Calculations on MoSi2 in I4/mmm (C11b structure, in compression along [100], other stresses relaxed) with r²SCAN (remark: past the first instability in r2SCAN) yield a true stress in compression at 17% strain of 17.1 GPa and a true stress in compression at 18% strain of 16.3 GPa. With PBEsol, we obtain for titanium disilicide in Fddd (C54 structure, axes b < a < c, in compression along [001], other stresses relaxed) a true stress in compression at 12% strain of 65.3 GPa and a true stress in compression at 14% strain of 76.6 GPa. Calculations on silicon nitride in P6_3/m (β-Si3N4-type phase, compressive loading in the [0001] direction, remaining stresses relaxed to zero) with PBEsol (remark: past the first instability in r2SCAN) yield a true stress in compression at 12% strain of 80.5 GPa, a true stress in compression at 14% strain of 99.5 GPa, a true stress in compression at 16% strain of 121.0 GPa, a true stress in compression at 18% strain of 144.9 GPa, a true stress in compression at 20% strain of 172.7 GPa and a true stress in compression at 22% strain of 198.5 GPa. Calculations on rhodium metal in Fm-3m (compression ∥ [100], all other σij = 0) with PBEsol yield a true stress in compression at 0.8% strain of 2.80 GPa, a true stress in compression at 2% strain of 7.06 GPa, a true stress in compression at 4% strain of 14.2 GPa, a true stress in compression at 6% strain of 20.8 GPa, a true stress in compression at 8% strain of 26.6 GPa and a true stress in compression at 10% strain of 31.4 GPa. Calculations on gallium(III) nitride in P6_3mc (WZ, [2-1-10] compression, other σij = 0) with PBEsol (remark: past the first instability in r2SCAN) yield a true stress in compression at 27% strain of 135.6 GPa and a true stress in compression at 28% strain of 112.2 GPa. Calculations on ruthenium aluminide in Pm-3m (compression ∥ [111], all other σij = 0) with RPBE (remark: past the first instability in r2SCAN) yield a true stress in compression at 24% strain of 213.7 GPa, a true stress in compression at 26% strain of 256.1 GPa, a true stress in compression at 28% strain of 308.1 GPa and a true stress in compression at 30% strain of 371.5 GPa. Calculations on NiAl in Pm-3m (in compression along [100], other stresses relaxed) with RPBE yield a true stress in compression at 0.8% strain of 0.80 GPa, a true stress in compression at 2% strain of 2.12 GPa, a true stress in compression at 4% strain of 4.79 GPa, a true stress in compression at 6% strain of 8.08 GPa, a true stress in compression at 8% strain of 12.1 GPa and a true stress in compression at 10% strain of 17.0 GPa.